Simulation summary

crystal  case  method  remark  wavenumber of the stiffest harmonic H mode [cm⁻¹]  QTAIM charge of H [e]
interstitial H in amorphous In-Ga-Sn oxide (In:Ga:Sn = 1:1:1)  charge -1, with H bonded to In at 1.77 Å, In at 2.10 Å, and 2.25 Å from the nearest O  r²SCAN  a learned potential made the glass; this method's wavenumbers just missed their lab check  1649  -0.41
O vacancy with one H inside, in amorphous InTiO (cation ratio In:Ti = 5:1)  charge q = -1, H threefold coordinated to In at 1.93, 2.01 and 2.37 Å, with its closest O 2.51 Å away  r²SCAN  a learned potential made the glass; this method's wavenumbers just missed their lab check  1163  -0.48
H at an interstitial site in amorphous In-W oxide (In:W = 14:1 at. ratio)  two H–In bonds (1.79 Å, 1.91 Å), first O neighbour of H at 2.29 Å, defect in the -1 charge state  r²SCAN  a learned potential made the glass; this method's wavenumbers just missed their lab check  1706  -0.41
H_i defect in amorphous In-Sn-Zn oxide, cation ratio In:Sn:Zn = 4:1:1  two H–In bonds (1.82 Å, 1.91 Å), first O neighbour of H at 2.48 Å, defect in the -1 charge state  r²SCAN  a learned potential made the glass; this method's wavenumbers just missed their lab check  1671  -0.42